| formula | case | functional | remark | core-level F 1s binding energy (from the vacuum level of the adsorbate-free surface, calibrated to one measured line) [eV] |
|---|---|---|---|---|
| HfO2(-111) (monoclinic, clean surface) | F atom (bonded to Hf of the surface) of reacted CF2 (split into CF (on Hf and O) and F (on Hf)), θ = 0.76 nm⁻² | r2SCAN ΔSCF on r2SCAN+rVV10 geometries | its lab check passed, but had no case like this; other products may be lower | 688.94 |